{"compound": "Si(100)-(2×1) with Cl-saturated dimers (1 Cl on each dimer Si)", "system": "one impact of a neutral 25 eV Ar atom, incident along the normal, aimed at a point 0.1 Å from the highest Si atom, on a line that passes 0.75 Å from Cl 1.9 Å above the top and 0.10 Å from Si at the top, slab at 0 K", "method": "RPBE on r2SCAN geometries", "remark": "not checked against measurements; a longer run might end differently; one trajectory, not a mean; too near zero to tell its sign", "energy of the relaxed post-impact slab and all outgoing species at rest, relative to the initial slab plus the isolated projectile [eV]": 0.11}